Formula  Space group  System  Theory  Remark  ΔE_sub [eV]
Pd2Au  I4/mmm  Cd-for-Au substitution (Cd_Au), substitution level 1/9  r²SCAN  -  -1.05
YCu4Ga6  P-6m2  Cd-for-Ga substitution (Cd_Ga) (12-fold site), substitution level 1/18  PBEsol  -  0.31
TaSi2  P3112  Be-for-Si substitution (Be_Si), substitution level 1/18  PBEsol  -  0.68
ZrIrSn  P-62c  Pt-for-Ir substitution (Pt_Ir) (10-fold site), substitution level 1/12  vdW-DF-cx  doubtful: it includes the strain energy of another functional's geometry  -0.53